| formula | system | functional | remark | length of the new H-N bond in the product [Å] |
|---|---|---|---|---|
| clean TiN (100) facet | reaction MeSH → CH3S* + H* (by C-H scission, with the H going to the surface's N; MeSH = methanethiol), slab cell with a surface area of 1.16 nm² | r2SCAN+rVV10 | - | 1.02 |
| amorphous Si3N4 with surface densities of 4.3 NH2 and 4.3 NH per nm² | reaction MeSO3H → CH3SO3* + H* (MeSO3H = methanesulfonic acid), slab cell with a surface area of 1.16 nm² | r2SCAN+rVV10 | its edge-sharing tetrahedra may be unusually reactive; one patch of a glass that a learned potential made; the slab has a lower form | 1.05 |